When the gas-phase reaction SiI3N(CH3)2 → CH3NCH2 + SiHI3 is calculated with rev-vdW-DF2//PBE0-D3(BJ) (remark: not checked against measurements), the molar enthalpy of reaction at 298 K is 151.6 kJ/mol.

We ran ωB97M-V//PBE0-D3(BJ) on the gas-phase reaction ZrMe4 + HF → ZrMe3F + CH4 (remark: not checked against measurements) and found that its reaction enthalpy change, ΔH_rxn (298 K) is -238.8 kJ/mol, its ΔG_rxn at 298 K and 1 bar is -240 kJ/mol, its ΔG_rxn at 500 K and 1 bar is -240 kJ/mol and its ΔG_rxn at 700 K and 1 bar is -239 kJ/mol.

We ran PBE0-D3(BJ)//ωB97X-D3(BJ) on the gas-phase protolysis MoCp(CO)2(NO) + N2H4 → Mo(NH2NH)(CO)2(NO) + CpH (remark: the same calculation in ωB97M-V missed its lab check on transition metals' reaction enthalpies) and found that its enthalpy change from reactants to products at 298 K is 129.7 kJ/mol.

When the gas-phase reaction VH4 + H2O → VH3(OH) + H2 is calculated with PBE0-D3(BJ) (remark: not checked against measurements), the reaction enthalpy change, ΔH_rxn (298 K) is -175.0 kJ/mol and the ΔS(298 K, 1 bar) for the reaction is -11 J/(mol K).

We ran PW6B95-D3(BJ)//ωB97X-D3(BJ) on the gas-phase reaction Ru(chd)(CO)2 + cyclo[NHSiH2NHSiH2] → RuH(cyclo[NSiH2NHSiH2])(chd)(CO)2 (second reactant: a molecular model of a silazane ring of two Si; surface modeled: silicon nitride; chd: 1,3-cyclohexadiene) (remark: not checked against measurements; the pair has a much lower bound form, so the molecule may stay on the site instead; a structure keeps a stray imaginary mode; the path may end in a higher isomer of the product) and found that its enthalpy change from reactants to products at 298 K is 28.7 kJ/mol.

When the gas-phase reaction CH3N(CH3)CH2CHCH2 → N(CH3)2 + CH2CHCH2 is calculated with r2SCAN+rVV10//PBE0-D3(BJ) (remark: not checked against measurements), the molar enthalpy of reaction at 298 K is 224.5 kJ/mol.

We ran r2SCAN-D4//PBE0-D3(BJ) on the gas-phase reaction Al(CH3)I2 → AlI + CH3I (remark: not checked against measurements) and found that its molar enthalpy of reaction at 298 K is 279.5 kJ/mol.

We ran r2SCAN-D4//ωB97X-D3(BJ) on the gas-phase silylation ZnCl2 + SiH2Cl2 → Zn(SiHCl2)Cl + HCl (remark: not checked against measurements) and found that its enthalpy change from reactants to products at 298 K is 90.2 kJ/mol.

When the gas-phase reaction Si(CH3)3(NHSi(CH3)3) + Si(OH)(OSiH3)3 → Si(OH)(CH3)3 + Si(CH3)3(NHSi(OSiH3)3) (second reactant: a molecular model of a lone silanol; surface modeled: silica) is calculated with PBE0-D3(BJ)//ωB97X-D3(BJ) (remark: not checked against measurements), the enthalpy change from reactants to products at 298 K is -11.2 kJ/mol.

We ran PBE0-D3(BJ) on the gas-phase reaction Mg(NEtMe)2 → MgH(NEtMe) + MeN=CHMe (remark: not checked against measurements) and found that its reaction enthalpy change, ΔH_rxn (298 K) is 130.3 kJ/mol and its ΔS(298 K, 1 bar) for the reaction is 175 J/(mol K).

We ran r2SCAN-D4//ωB97X-D3(BJ) on the gas-phase abstraction SiH3N(CH3)2 + NH2 → SiH2N(CH3)2 + NH3 and found that its enthalpy change from reactants to products at 298 K is -77.4 kJ/mol.

We ran CCSD(T)//PBE0-D3(BJ) on the gas-phase reaction La(OEt)3 → LaH(OEt)2 + MeCHO (remark: not checked against measurements) and found that its reaction enthalpy change, ΔH_rxn (298 K) is 242.9 kJ/mol.

When the gas-phase reaction Si(CH3)3(N(CH3)2) + Si(OH)(CH3)(OSiH3)2 → Si(CH3)(OSiH3)2(OSi(CH3)3) + HN(CH3)2 (second reactant: a molecular model of a silanol beside a methyl; surface modeled: a low-k organosilicate) is calculated with r2SCAN-D4//ωB97X-D3(BJ) (remark: not checked against measurements), the enthalpy change from reactants to products at 298 K is -77.7 kJ/mol.

We ran PBE0-D3(BJ)//ωB97X-D3(BJ) on Zn(C2H5)2 + AlH3 → ZnH(C2H5) + AlH2(C2H5) (gas-phase ligand exchange) (remark: not checked against measurements) and found that its enthalpy change from reactants to products at 298 K is -19.9 kJ/mol.

We ran ωB97M-V//PBE0-D3(BJ) on the gas-phase reaction GeCp2 + H2O → GeCp(OH) + CpH (remark: not checked against measurements) and found that its reaction enthalpy change, ΔH_rxn (298 K) is -5.6 kJ/mol, its ΔG_rxn at 298 K and 1 bar is -9 kJ/mol, its ΔG_rxn at 500 K and 1 bar is -13 kJ/mol and its ΔG_rxn at 700 K and 1 bar is -18 kJ/mol.

We ran ωB97M-V//ωB97X-D3(BJ) on RuF5 + SiH2Cl2 → RuHF4 + SiHCl2F (gas-phase ligand exchange) (remark: not checked against measurements) and found that its enthalpy change from reactants to products at 298 K is -238.9 kJ/mol, its Gibbs free energy change for the reaction at 100 °C and 1 bar is -241.3 kJ/mol, its Gibbs free energy change for the reaction at 200 °C and 1 bar is -241.9 kJ/mol, its Gibbs free energy change for the reaction at 300 °C and 1 bar is -242.5 kJ/mol and its Gibbs free energy change for the reaction at 400 °C and 1 bar is -243.1 kJ/mol.